First-principles data

[Zr(NH$_{3}$)(OH)$_{4}$(H$_{2}$O)] (solvent: water), distorted coordination octahedron, total spin 0; B3LYP-D4/C-PCM with no outer waters; zirconium–nitrogen bond distance for the ammine ligand: 2.433 angstrom; shortest zirconium–hydroxide bond length: 2.023 angstrom; longest Zr–O(hydroxo) distance: 2.039 angstrom; Zr–O distance to the aqua ligand: 2.382 angstrom